| formula | space group | method | remark | ΔEf [eV/atom] |
|---|---|---|---|---|
| MoVW2C4 | R3m, no. 160 | HSE06 | - | 0.07 |
| GaCsS2-mC16 | C2/c, no. 15 | optB86b-vdW | doubtful: it includes the strain energy of another functional's geometry | -1.20 |
| Cu2LiCsBr4 | I222, no. 23 | r²SCAN | - | -1.21 |
| CuAl2-type NiTa2 | I4/mcm, no. 140 | LDA | doubtful: it includes the strain energy of another functional's geometry | -0.23 |
| MgHgTe2 | P3m1 | LDA+SOC | - | -0.49 |
| Hf6N2O | P-31m, no. 162 | HSE06 | - | -1.43 |
| Pb2SbAsO4I2 | Amm2 | MACE-MPA-0+D3(BJ) (machine-learned potential) | - | -1.29 |
| Ag2KCsO4 | C2, no. 5 | LDA | doubtful: it includes the strain energy of another functional's geometry | -0.88 |